First-principles data

ZnPd₂CoSc₄ [R3̄m] / r2SCAN meta-GGA / lattice parameter a: 4.604 Å / c-axis lattice parameter: 22.65 Å / density ρ: 6.195 g cm⁻³ / nearest-neighbor distance averaged over all atoms: 2.746 Å
C₁₀H₆Cl₂N₂S₂ [P1̄], at 2 GPa / r2SCAN+D3(BJ) / hole effective mass (harmonic mean over directions): 3.949 m₀